1. (001)-oriented V4AgS8 surface in I-4m2, tetragonal, t_film = 4.8 Å: r2SCAN meta-GGA density of states N(E) averaged over approximately EF ± 0.2 eV 0.577 states/eV per atom, degree of spin polarisation around EF 100 %, maximum site-projected spin moment 1.365 μ_B
2. (010)-oriented ScZnSn surface in Pnma, orthorhombic, t_film = 6.4 Å: r²SCAN+SOC density of states N(E) averaged over approximately EF ± 0.2 eV 0.611 states/eV per atom